Q: What does HSE06 on r2SCAN geometries give for Zn2SnO4 (P4122) with Mo on 25% of the Sn sites (3.1×10²¹ cm⁻³) (periodic array of neutral dopants, at the undoped r2SCAN lattice, no spin-orbit coupling) (remark: not checked against measurements)?
A: The mean position of the majority-spin Mo d resonance in the conduction band with respect to the valence band top is 4.14 eV, the Ed,min − EV for the majority-spin Mo d level in the conduction band is 3.91 eV, the majority-spin Mo d CB resonance, upper edge above Ev is 4.27 eV, the occupation of the majority-spin Mo d level in the conduction band is 0.0 % and the molybdenum share of the majority-spin Mo d band in the conduction band is 78 %.